{"compound": "TiSnS4", "space_group": "P-3m1", "system": "-0.8% biaxial strain parallel to (0001)", "method": "DFT (LDA)", "remark": "without LO-TO splitting", "highest phonon wavenumber at q = 0 (without LO–TO splitting) [cm-1]": 379}
{"compound": "BaPbGe2O6", "space_group": "P4/mmm", "method": "MACE-MPA-0 (machine-learned potential)", "remark": "without LO-TO splitting", "highest phonon wavenumber at q = 0 (without LO–TO splitting) [cm-1]": 530}
{"compound": "Li3Bi", "space_group": "P63/mmc", "system": "+1.6% uniaxial deformation along [11-20]", "method": "vdW-DF-C09", "remark": "without LO-TO splitting", "highest phonon wavenumber at q = 0 (without LO–TO splitting) [cm-1]": 409}
{"compound": "LaLuO3", "space_group": "P3m1", "system": "+1.6% biaxial strain in the (0001) plane", "method": "MACE-MPA-0 (machine-learned potential)", "remark": "without LO-TO splitting", "highest phonon wavenumber at q = 0 (without LO–TO splitting) [cm-1]": 502}